First-principles data

Calculations on Al₄CuIr₂ (R3̄m, rhombohedral) (+2.25% shear, axes [11̄00] and [112̄0]) with r2SCAN yield a nearest-neighbor distance averaged over all atoms of 2.497 Å, a shortest Ir–neighbor distance in the first coordination shell of 2.466 Å and a distance from Ir to its farthest first-shell neighbor of 2.910 Å.

With r2SCAN, we obtain for Pd₃Pt (P6̄m2, hexagonal) (fixed PtAu₃ cell) a nearest-neighbor distance averaged over all atoms of 2.847 Å and a mean distance between the palladium site and the 12 closest atoms of 2.884 Å.

With HSE06, we obtain for ordered CsPbICl₁.₅Br₀.₅ (Amm2, orthorhombic) (+5.4% shear, axes [100] and [001]) a nearest-neighbor distance averaged over all atoms of 3.118 Å, a shortest Br–neighbor distance in the first coordination shell of 3.037 Å and a distance from Br to its farthest first-shell neighbor of 3.037 Å.

With r2SCAN, we obtain for Ca3MgPSbI2 (Pm) (on the lattice of Ca3MgPAsI2) a nearest-neighbor distance averaged over all atoms of 2.862 Å and a mean distance between the antimony site and the 6 closest atoms of 2.953 Å.